crystal, symmetry, method, electron DOS effective mass [m₀], effective DOS Nc (T = 300 K) [cm^-3], spacing of the two lowest conduction bands in the spin channel of the CBM [eV], hole eff. mass [m₀], valence band DOS mass [m₀], NV (300 K) [cm^-3]
GdLuO3, Pnma, DFT (r2SCAN), 28, 3.7e+21, 0.00, 1.9, 1.9, 6.8e+19